Computed values

| formula | space group | case | method | remark | result |
|---|---|---|---|---|---|
| In4HgTe3 | P2/c | - | PET-OMAD-S (machine-learned potential) | - | shear modulus (Hill average) 13.45 GPa; Young's modulus (Hill average) 36.36 GPa; Poisson's ratio (Hill average) 0.351; longitudinal speed of sound in a polycrystal 2.784 km/s; transverse speed of sound in a polycrystal 1.333 km/s; elastic Debye temperature 146.0 K |
| GeSi5 | P2/c | neutral point defect V_Si (site 2 of 3), supercell size: 48 atoms, chemical potential limit: Ge-rich | BEEF-vdW | doubtful: it includes the strain energy of another functional's geometry | formation energy 3.40 eV |
| Sr9Al8SnSi18 | C2/m | closely spaced dopants | DFT-r2SCAN | - | density of states within about 0.4 eV of the Fermi level 0.187 states/eV per atom; interaction energy of the pair (negative for attraction) 0.064 eV |
| NbMnIrAl | F-43m | (110) surface, 8.6 Å film | DFT-r2SCAN | - | magnetic moment 0.91 μB/atom |
| SrAuP (001) | P213 | film thickness 9.8 Å | HSEsol | - | electron affinity 3.47 eV |
| YHBrI | R3m | neutral point defect V_H, simulation box of 28 atoms | optB88-vdW | - | net spin moment of the cell 1 μB; largest spin moment on one atom 0.247 μB |
| InGaPAs | P2 | neutral P vacancy (site 1 of 2), 24-atom cell, from the pure elements | DFT-PBEsol | - | formation energy 2.36 eV |
| Cu9GaAl2 | P4/mmm | - | optPBE-vdW | - | density of states within about 0.4 eV of the Fermi level 0.285 states/eV per atom |
| Ca2Rh | Fm-3m | - | optB86b-vdW | - | density of states within about 0.2 eV of the Fermi level 0.806 states/eV per atom; mean Fermi velocity 3.816 10⁵ m/s |
| V2CoGa | P4/mmm | Al substituting for Co, 1 in 8 | DFT-PBEsol | - | substitution energy 0.05 eV |
| ZrPtAl | P-62c | neutral point defect Xe_i, 36-atom supercell, referenced to the pure elements | DFT-PBEsol | - | formation energy 10.03 eV |
| KRb3Cd2Cl4Br4 | Amm2 | - | DFT-r2SCAN | - | volume 33.0 Å³/atom |